Calculated properties

compound, symmetry, theory, result
Ge3Si13, R3m, r²SCAN, crystal density 2.945 g/cm³; average nearest-neighbor distance ⟨d_NN⟩ 2.361 Å; a-axis length 3.874 Å; c-axis length 75.88 Å; average Ge-site bond length (4 nearest neighbors) 2.387 Å
ordered Sc3Ga0.5Al0.5, #187, r²SCAN, crystal density 3.552 g/cm³; average nearest-neighbor distance ⟨d_NN⟩ 3.042 Å; a-axis length 6.283 Å; c-axis length 5.011 Å; average Sc-site bond length (12 nearest neighbors) 3.123 Å